r²SCAN predicts that Ca2PdF6 (space group Cmce, no. 64) (temp. 300 K) has a cubic forces at classical thermal displacements percent of harmonic of 20, a four phonon percent of heat carrying phonons scattering of 6 and a tunnelling percent of conductivity of 13.
r²SCAN predicts that ZnGa2Se2S2 (space group C2) (at 300 K) has a cubic forces at classical thermal displacements percent of harmonic of 17, a four phonon percent of heat carrying phonons scattering of 7 and a tunnelling percent of conductivity of 1.
r²SCAN+U predicts that BaMnB2O5 (space group P21/c, no. 14) (temp. 300 K) has a cubic forces at classical thermal displacements percent of harmonic of 14, a four phonon percent of heat carrying phonons scattering of 7 and a tunnelling percent of conductivity of 13.
r²SCAN+U gives SrCo2F6 (space group P-31m) (at 300 K) a cubic forces at classical thermal displacements percent of harmonic of 23, a four phonon percent of heat carrying phonons scattering of 12 and a tunnelling percent of conductivity of 10.
r²SCAN predicts that Zr2TiNi4Sb4 (space group I-42m, no. 121) (temp. 300 K) has a cubic forces at classical thermal displacements percent of harmonic of 14, a four phonon percent of heat carrying phonons scattering of 2 and a tunnelling percent of conductivity of 2.
r²SCAN+rVV10 gives BaAl2Te4 (space group P4/nbm, no. 125) (temp. 300 K) a cubic forces at classical thermal displacements percent of harmonic of 19, a four phonon percent of heat carrying phonons scattering of 10 and a tunnelling percent of conductivity of 4.
r²SCAN predicts that europium(II) molybdate (space group I41/a, no. 88) (temp. 600 K) has a cubic forces at classical thermal displacements percent of harmonic of 24, a four phonon percent of heat carrying phonons scattering of 8 and a tunnelling percent of conductivity of 21.
r²SCAN predicts that Gd3ZnAlS7 (space group P63) (at 300 K) has a cubic forces at classical thermal displacements percent of harmonic of 18, a four phonon percent of heat carrying phonons scattering of 8 and a tunnelling percent of conductivity of 15.
r²SCAN+rVV10 predicts that wurtzite gallium antimonide (space group P63mc, no. 186) (temp. 600 K) has a cubic forces at classical thermal displacements percent of harmonic of 24, a four phonon percent of heat carrying phonons scattering of 30 and a tunnelling percent of conductivity of 0.00.
r²SCAN gives wurtzite beryllia (space group P63mc, no. 186) (temp. 600 K) a cubic forces at classical thermal displacements percent of harmonic of 17, a four phonon percent of heat carrying phonons scattering of 15 and a tunnelling percent of conductivity of 0.00.
r²SCAN+rVV10 predicts that CsGdZnSe3 (space group Cmcm) (at 600 K) has a cubic forces at classical thermal displacements percent of harmonic of 30, a four phonon percent of heat carrying phonons scattering of 21 and a tunnelling percent of conductivity of 15.
r²SCAN+U+rVV10 gives cesium nickel trichloride (space group P63/mmc, no. 194) (temp. 300 K) a cubic forces at classical thermal displacements percent of harmonic of 24, a four phonon percent of heat carrying phonons scattering of 17 and a tunnelling percent of conductivity of 6.
r²SCAN gives BaCuTe2O7 (space group Ama2, no. 40) (temp. 300 K) a cubic forces at classical thermal displacements percent of harmonic of 15, a four phonon percent of heat carrying phonons scattering of 8 and a tunnelling percent of conductivity of 8.
r²SCAN+U predicts that Ca2FeNbO6 (space group P21/c, no. 14) (temp. 600 K) has a cubic forces at classical thermal displacements percent of harmonic of 21, a four phonon percent of heat carrying phonons scattering of 14 and a tunnelling percent of conductivity of 34.
r²SCAN+U predicts that InCr2F6 (space group C2, no. 5) (temp. 300 K) has a cubic forces at classical thermal displacements percent of harmonic of 21, a four phonon percent of heat carrying phonons scattering of 27 and a tunnelling percent of conductivity of 35.
r²SCAN gives Ba2Fe2OS2F2 (space group I4/mmm) (at 300 K) a cubic forces at classical thermal displacements percent of harmonic of 20, a four phonon percent of heat carrying phonons scattering of 12 and a tunnelling percent of conductivity of 7.
r²SCAN predicts that ordered Mg0.5Zn0.5S (space group P3m1, no. 156) (temp. 600 K) has a cubic forces at classical thermal displacements percent of harmonic of 30, a four phonon percent of heat carrying phonons scattering of 19 and a tunnelling percent of conductivity of 2.
r²SCAN+rVV10 gives LaAgSnSe3 (space group P21/m, no. 11) (temp. 300 K) a cubic forces at classical thermal displacements percent of harmonic of 23, a four phonon percent of heat carrying phonons scattering of 12 and a tunnelling percent of conductivity of 29.
r²SCAN predicts that ordered Hf0.5Zr0.5O2 (space group Cmmm, no. 65) (temp. 600 K) has a cubic forces at classical thermal displacements percent of harmonic of 19, a four phonon percent of heat carrying phonons scattering of 11 and a tunnelling percent of conductivity of 5.
r²SCAN predicts that Be2SnGeP4 (space group I-4, no. 82) (temp. 300 K) has a cubic forces at classical thermal displacements percent of harmonic of 15, a four phonon percent of heat carrying phonons scattering of 5 and a tunnelling percent of conductivity of 0.00.
r²SCAN+U gives Ca2MnZrO6 (space group P21/c, no. 14) (temp. 300 K) a cubic forces at classical thermal displacements percent of harmonic of 14, a four phonon percent of heat carrying phonons scattering of 9 and a tunnelling percent of conductivity of 10.
r²SCAN gives O3-potassium chromium disulfide (temp. 300 K) a cubic forces at classical thermal displacements percent of harmonic of 17, a four phonon percent of heat carrying phonons scattering of 9 and a tunnelling percent of conductivity of 1.
r²SCAN gives LuInO3 (space group P63cm, no. 185) (temp. 300 K) a cubic forces at classical thermal displacements percent of harmonic of 16, a four phonon percent of heat carrying phonons scattering of 4 and a tunnelling percent of conductivity of 5.
r²SCAN+U gives GaCrWO6 (space group P42nm, no. 102) (temp. 300 K) a cubic forces at classical thermal displacements percent of harmonic of 14, a four phonon percent of heat carrying phonons scattering of 4 and a tunnelling percent of conductivity of 5.